Calculated properties

Crystal, Case, Theory, Remark, Result
"Hf(NMe2)4 adsorbed on GaN(0001), with three F for every four top Ga atoms", "adsorbed as the whole molecule, 0.95 per square nanometre", r2SCAN+rVV10, "not checked against measurements; partly dissociated, with a bond stretched by over 18%; the slab has an unscreened polarization field; a bond of the surface opens", "adsorption energy, defined as E(adsorbate/surface) − E(surface) − E(free adsorbate) -5.23 eV"
N/a-HfO₂ (bare surface), coverage of 0.84 nm⁻², RPBE-D3//r2SCAN+rVV10, "not checked against measurements; one small patch, and a learned potential made the glass; a bond of the surface opens", "adsorption energy, defined as E(adsorbate/surface) − E(surface) − E(free adsorbate) -2.02 eV; adsorption energy referenced to half a gas-phase N₂ molecule 3.04 eV"
RhH(CO)₄ adsorbed on Rh(111) already carrying 9.9 H adatoms per square nanometre, surface cell area 1.01 nm², r2SCAN+rVV10//rev-vdW-DF2, the same calculation in rev-vdW-DF2 missed its lab check on clean surfaces; an adsorbed state may be short-lived; it may split as it lands; the slab's lower magnetic state isn't used, energy of adsorption (negative = exothermic) -3.98 eV
AlMe2(OiPr) adsorbed on bare Cu2O(111), "coverage 0.81 per nm², intact", rev-vdW-DF2//r2SCAN+rVV10, "not checked against measurements; counts from the monomer, though the vapour can be largely dimers; at best metastable, as a reacted form is lower in r2SCAN+rVV10", "adsorption energy, defined as E(adsorbate/surface) − E(surface) − E(free adsorbate) -2.62 eV"